PBEsol+DMFT run on molybdenum diselenide (No. 187), at 2 GPa finished: highest long-lived on-site d-electron moment in the paramagnetic (PM) phase = 0.030 Bohr magnetons, largest instantaneous d-shell magnetic moment = 1.746 Bohr magnetons
PBEsol+DMFT run on ordered Hf0.5Ti0.5ZrO (No. 6), Pm ordered phase, 46% dissimilar pairs finished: highest long-lived on-site d-electron moment in the paramagnetic (PM) phase = 0.093 Bohr magnetons, largest instantaneous d-shell magnetic moment = 1.502 Bohr magnetons, mass enhancement m*/m = 1.080
PBEsol+DMFT run on Ru3Al4 (R-3m) finished: highest long-lived on-site d-electron moment in the paramagnetic (PM) phase = 0.076 Bohr magnetons, largest instantaneous d-shell magnetic moment = 1.385 Bohr magnetons, mass enhancement m*/m = 1.143
PBEsol+DMFT run on CsCl-type nitinol finished: highest long-lived on-site d-electron moment in the paramagnetic (PM) phase = 0.211 Bohr magnetons, largest instantaneous d-shell magnetic moment = 1.651 Bohr magnetons, mass enhancement m*/m = 1.307
PBEsol+DMFT run on MnN2O2 (P-3m1) finished: highest long-lived on-site d-electron moment in the paramagnetic (PM) phase = 2.977 Bohr magnetons, largest instantaneous d-shell magnetic moment = 3.176 Bohr magnetons
PBEsol+DMFT run on Rh2Ni7 (No. 69) finished: highest long-lived on-site d-electron moment in the paramagnetic (PM) phase = 0.287 Bohr magnetons, largest instantaneous d-shell magnetic moment = 1.247 Bohr magnetons, mass enhancement m*/m = 1.893
PBEsol+DMFT run on MgRh2S4 (No. 227) finished: highest long-lived on-site d-electron moment in the paramagnetic (PM) phase = 0.000 Bohr magnetons, largest instantaneous d-shell magnetic moment = 1.156 Bohr magnetons
PBEsol+DMFT run on Ti5Ga (No. 65) finished: highest long-lived on-site d-electron moment in the paramagnetic (PM) phase = 0.298 Bohr magnetons, largest instantaneous d-shell magnetic moment = 1.684 Bohr magnetons, mass enhancement m*/m = 1.258
PBEsol+DMFT run on Mn4FePd3 (Pmmm), on the lattice of Mn4FeNi3 finished: highest long-lived on-site d-electron moment in the paramagnetic (PM) phase = 3.615 Bohr magnetons, largest instantaneous d-shell magnetic moment = 3.745 Bohr magnetons
PBEsol+DMFT run on Nb2VSnSe8 (P3m1) finished: highest long-lived on-site d-electron moment in the paramagnetic (PM) phase = 1.153 Bohr magnetons, largest instantaneous d-shell magnetic moment = 2.100 Bohr magnetons, mass enhancement m*/m = 1.671
PBEsol+DMFT run on SrCaFeN2 (No. 12), -0.75% uniaxial deformation along [100] finished: highest long-lived on-site d-electron moment in the paramagnetic (PM) phase = 3.089 Bohr magnetons, largest instantaneous d-shell magnetic moment = 3.261 Bohr magnetons
PBEsol+DMFT run on MnFePtNi5 (No. 38), +1% uniaxial deformation along [100] finished: highest long-lived on-site d-electron moment in the paramagnetic (PM) phase = 3.527 Bohr magnetons, largest instantaneous d-shell magnetic moment = 3.693 Bohr magnetons
PBEsol+DMFT run on Sr2Mo2NO5 (No. 123) finished: highest long-lived on-site d-electron moment in the paramagnetic (PM) phase = 0.214 Bohr magnetons, largest instantaneous d-shell magnetic moment = 1.671 Bohr magnetons, mass enhancement m*/m = 1.259
PBEsol+DMFT run on Fe5Co2Ge (No. 139) finished: highest long-lived on-site d-electron moment in the paramagnetic (PM) phase = 2.131 Bohr magnetons, largest instantaneous d-shell magnetic moment = 2.495 Bohr magnetons
PBEsol+DMFT run on SrMnAl6 (No. 123) finished: highest long-lived on-site d-electron moment in the paramagnetic (PM) phase = 2.406 Bohr magnetons, largest instantaneous d-shell magnetic moment = 2.770 Bohr magnetons
PBEsol+DMFT run on ZnRhF6 (No. 148) finished: highest long-lived on-site d-electron moment in the paramagnetic (PM) phase = 0.916 Bohr magnetons, largest instantaneous d-shell magnetic moment = 1.345 Bohr magnetons
PBEsol+DMFT run on VMn3Se6 (No. 148), (0001) biaxial strain, ε = +0.8% finished: highest long-lived on-site d-electron moment in the paramagnetic (PM) phase = 4.108 Bohr magnetons, largest instantaneous d-shell magnetic moment = 4.205 Bohr magnetons
PBEsol+DMFT run on V2GaC (P63/mmc) finished: highest long-lived on-site d-electron moment in the paramagnetic (PM) phase = 0.125 Bohr magnetons, largest instantaneous d-shell magnetic moment = 1.794 Bohr magnetons, mass enhancement m*/m = 1.209
PBEsol+DMFT run on Ni2Cu3Au3 (P2/m) finished: highest long-lived on-site d-electron moment in the paramagnetic (PM) phase = 0.394 Bohr magnetons, largest instantaneous d-shell magnetic moment = 1.016 Bohr magnetons, mass enhancement m*/m = 2.074
PBEsol+DMFT run on Ba2SrFe3O9 (No. 164), +0.75% [11-20]/[1-100] shear strain finished: highest long-lived on-site d-electron moment in the paramagnetic (PM) phase = 3.822 Bohr magnetons, largest instantaneous d-shell magnetic moment = 3.975 Bohr magnetons
PBEsol+DMFT run on MnPtCo3Ni3 (No. 38), (010) biaxial strain, ε = +0.5% finished: highest long-lived on-site d-electron moment in the paramagnetic (PM) phase = 3.329 Bohr magnetons, largest instantaneous d-shell magnetic moment = 3.541 Bohr magnetons
PBEsol+DMFT run on V2Ir5Mn (Amm2) finished: highest long-lived on-site d-electron moment in the paramagnetic (PM) phase = 2.080 Bohr magnetons, largest instantaneous d-shell magnetic moment = 2.777 Bohr magnetons
PBEsol+DMFT run on RuAl2 (I4/mmm) finished: highest long-lived on-site d-electron moment in the paramagnetic (PM) phase = 0.063 Bohr magnetons, largest instantaneous d-shell magnetic moment = 1.383 Bohr magnetons, mass enhancement m*/m = 1.097
PBEsol+DMFT run on C15 HfCo2 (No. 227) finished: highest long-lived on-site d-electron moment in the paramagnetic (PM) phase = 0.295 Bohr magnetons, largest instantaneous d-shell magnetic moment = 1.491 Bohr magnetons, mass enhancement m*/m = 1.461
PBEsol+DMFT run on NaFeP (No. 129), at 1.5 GPa finished: highest long-lived on-site d-electron moment in the paramagnetic (PM) phase = 0.232 Bohr magnetons, largest instantaneous d-shell magnetic moment = 1.714 Bohr magnetons, mass enhancement m*/m = 1.383
PBEsol+DMFT run on LT-TiPtGe finished: highest long-lived on-site d-electron moment in the paramagnetic (PM) phase = 0.023 Bohr magnetons, largest instantaneous d-shell magnetic moment = 1.573 Bohr magnetons
PBEsol+DMFT run on La3Fe2Ge4 (No. 12), +1.2% [100]/[010] shear strain finished: highest long-lived on-site d-electron moment in the paramagnetic (PM) phase = 0.710 Bohr magnetons, largest instantaneous d-shell magnetic moment = 1.913 Bohr magnetons, mass enhancement m*/m = 1.502
PBEsol+DMFT run on Ti2Ni6B (No. 225) finished: highest long-lived on-site d-electron moment in the paramagnetic (PM) phase = 0.243 Bohr magnetons, largest instantaneous d-shell magnetic moment = 1.614 Bohr magnetons, mass enhancement m*/m = 1.289
PBEsol+DMFT run on HfTaV2C4 (No. 12), +3% uniaxial deformation along [100] finished: highest long-lived on-site d-electron moment in the paramagnetic (PM) phase = 0.171 Bohr magnetons, largest instantaneous d-shell magnetic moment = 1.749 Bohr magnetons, mass enhancement m*/m = 1.184
PBEsol+DMFT run on ordered TiCl1.5Br1.5 (No. 38) finished: highest long-lived on-site d-electron moment in the paramagnetic (PM) phase = 0.523 Bohr magnetons, largest instantaneous d-shell magnetic moment = 1.429 Bohr magnetons, mass enhancement m*/m = 1.608
PBEsol+DMFT run on Ba4Cu2S5O (C2/m) finished: highest long-lived on-site d-electron moment in the paramagnetic (PM) phase = 0.011 Bohr magnetons, largest instantaneous d-shell magnetic moment = 0.499 Bohr magnetons
PBEsol+DMFT run on NiSiP2 (No. 115), (001) biaxial strain, ε = -0.5% finished: highest long-lived on-site d-electron moment in the paramagnetic (PM) phase = 0.078 Bohr magnetons, largest instantaneous d-shell magnetic moment = 1.017 Bohr magnetons, mass enhancement m*/m = 1.227